Calculated properties

Q: What does r2SCAN+rVV10, from the optical spectrum give for monoclinic Lu₃C₄I₂ in C2/m?
A: The Drude plasma energy ħω_p is 2.99 eV.